Computed values

SrCaSb (I4/mmm)
functional: mBEEF
remark: doubtful: it includes the strain energy of another functional's geometry
formation enthalpy: -1.01 eV atom⁻¹

C10H12As2O4 (P-1)
functional: r2SCAN+D4
remark: doubtful: it includes the strain energy of another functional's geometry
formation enthalpy: -0.25 eV atom⁻¹

ordered Rb0.5K0.5P3 (I422)
functional: MACE-MPA-0 (machine-learned potential)
formation enthalpy: 0.20 eV atom⁻¹

Ag5F4Br (I4/m)
functional: DFT-LDA
remark: doubtful: it includes the strain energy of another functional's geometry
formation enthalpy: -0.83 eV atom⁻¹

MnRh2Ga (I4/mmm)
functional: DFT (PBEsol)
formation enthalpy: -0.50 eV atom⁻¹

trizinc diantimonide (Zn3Sb2) (R-3c)
functional: OFR2
remark: doubtful: it includes the strain energy of another functional's geometry
formation enthalpy: 0.05 eV atom⁻¹
lab value: Zn3Sb2 (phase not stated): formation enthalpy -30.5 kJ/mol (298 K)

CuNb (Pm-3m)
functional: DFT-LDA
formation enthalpy: 0.20 eV atom⁻¹

BaCuPSe4 (I-4)
functional: DFT (PBEsol)
formation enthalpy: -0.65 eV atom⁻¹

Ta4TiVFe2 (P4/mmm)
functional: RPA@PBEsol
remark: doubtful: it includes the strain energy of another functional's geometry
formation enthalpy: -0.06 eV atom⁻¹

gallium selenide (GaSe) (I4/mmm)
functional: PET-OMat-S (machine-learned potential)
formation enthalpy: -0.36 eV atom⁻¹
lab value: GaSe (phase not stated): formation enthalpy -146.4 kJ/mol, or -0.7587 eV/atom (298 K)

Ta4WTe10 (R3m)
functional: rVV10
formation enthalpy: -0.18 eV atom⁻¹

Ta2AlSe2 (R-3m)
functional: r2SCAN+D3(BJ)
formation enthalpy: -0.44 eV atom⁻¹

Co2NiAl (P4/mmm)
functional: DFT (PBEsol)
formation enthalpy: -0.26 eV atom⁻¹

La4Ni8AgPdSb6 (I-42m)
functional: BEEF-vdW
remark: doubtful: it includes the strain energy of another functional's geometry
formation enthalpy: -0.64 eV atom⁻¹

Co4Ni3Ga (I4/mmm)
functional: DFT-LDA
remark: doubtful: it includes the strain energy of another functional's geometry
formation enthalpy: -0.07 eV atom⁻¹

Au2CdGeS4 (Pmn2_1)
functional: r2SCAN meta-GGA
formation enthalpy: -0.31 eV atom⁻¹

MgSc3Rh3Zn2 (Amm2)
functional: WC
remark: doubtful: it includes the strain energy of another functional's geometry
formation enthalpy: -0.66 eV atom⁻¹

PtNi3Ge2 (P4mm)
functional: r2SCAN meta-GGA
formation enthalpy: -0.32 eV atom⁻¹

Sr2CuZn2Sb3 (P6_3/mmc)
functional: r2SCAN meta-GGA
formation enthalpy: -0.69 eV atom⁻¹

SrY2S3 (P-3m1), P3m1 order with 17% unlike pairs
functional: HSE06 hybrid DFT
remark: doubtful: it includes the strain energy of another functional's geometry
formation enthalpy: -2.20 eV atom⁻¹

LiBiO2 (P2_1/m)
functional: HSE06+D3(BJ)
remark: doubtful: it includes the strain energy of another functional's geometry
formation enthalpy: -1.53 eV atom⁻¹

Co2WGe2 (I4/mmm)
functional: HSE06 hybrid DFT
formation enthalpy: 0.51 eV atom⁻¹

Cr2Co (Fd-3m)
functional: RPA@r2SCAN
formation enthalpy: 0.38 eV atom⁻¹

ordered Mg0.75Zn0.25S0.75Te0.25 (Pm)
functional: MACE-MPA-0 (machine-learned potential)
formation enthalpy: -1.15 eV atom⁻¹

PtPdGeSi (P4mm)
functional: DFT-LDA
formation enthalpy: -0.51 eV atom⁻¹

Tl2InBr4Cl (I4mm)
functional: PET-OMat-S (machine-learned potential)
remark: doubtful: it relaxed to a cell whose proportions differ from the given one's by over 8%
formation enthalpy: -1.04 eV atom⁻¹

Ta2TiGe (Cmcm)
functional: WC
remark: doubtful: it includes the strain energy of another functional's geometry
formation enthalpy: -0.20 eV atom⁻¹

Cd4LaZn (Pmma)
functional: r2SCAN meta-GGA
remark: doubtful: it includes the strain energy of another functional's geometry
formation enthalpy: -0.26 eV atom⁻¹

NbRu5Si4 (P4/mmm)
functional: r2SCAN+SOC
remark: doubtful: it includes the strain energy of another functional's geometry
formation enthalpy: -0.60 eV atom⁻¹

YNaGe2S4 (P2/m)
functional: LAK
remark: doubtful: it includes the strain energy of another functional's geometry
formation enthalpy: -1.05 eV atom⁻¹

Ba2MgMoO6 (Fm-3m)
functional: WC
remark: doubtful: it includes the strain energy of another functional's geometry
formation enthalpy: -2.84 eV atom⁻¹

TiSnO4 (I-4m2)
functional: MS0
formation enthalpy: -2.52 eV atom⁻¹